Calculated properties

crystal, space group, system, method, remark, result
LiAsSe2, #9, "point defect V_Se, Wyckoff position 4a (0.01, 0.26, 0.52)", DD-RSH-CAM, further charges may be stable, (+/2+) CTL above the VBM 0.62 eV; (+/2+) CTL below the CBM 0.77 eV
Cu2In2Te3S, C2, "neutral In vacancy, In-rich", r2SCAN+rVV10, "ends as Cu on In's site, 4.3 Å from a vacancy of Cu", ΔEf 1.52 eV